Formula	Symmetry	Case	Functional	Remark	Result
ScCuPtSn	F-43m	-	HSE	-	softest optical mode frequency at q = 0 (negative if unstable) 84.36 cm-1
ordered InSe$_{2.5}$S$_{0.5}$	P1	under uniaxial strain of -1% in the [001] direction	r2SCAN+D3(BJ)	-	softest optical mode frequency at q = 0 (negative if unstable) 37.65 cm-1
Ti$_{4}$CuAg	Cmmm	-	EAM (force field)	doubtful: it relaxed to a cell whose proportions differ from the given one's by over 8%	softest optical mode frequency at q = 0 (negative if unstable) 126.7 cm-1
Ga5P4Sb	Imm2	+1% biaxial strain in the (100) plane, other dimensions held	r²SCAN	-	softest optical mode frequency at q = 0 (negative if unstable) 63.42 cm-1
BaSrPt$_{2}$Ge$_{6}$	Amm2	under uniaxial strain of -1.5% in the [001] direction	PET-MAD-S 1.6 (machine-learned potential)	-	softest optical mode frequency at q = 0 (negative if unstable) 65.61 cm-1
Sc$_{2}$ZrMg	Pmmm	-	PET-OMat-S (machine-learned potential)	-	softest optical mode frequency at q = 0 (negative if unstable) 115.7 cm-1
CsZnP	P-6m2	-	MACE-MPA-0+D3(BJ) (machine-learned potential)	-	softest optical mode frequency at q = 0 (negative if unstable) 69.40 cm-1
ScHfTaO$_{6}$	P4$_{2}$nm	under uniaxial strain of +4.5% in the [100] direction	r²SCAN	-	softest optical mode frequency at q = 0 (negative if unstable) 60.79 cm-1; average high-frequency dielectric constant 4.668; polarization-averaged long-wavelength refractive index 2.160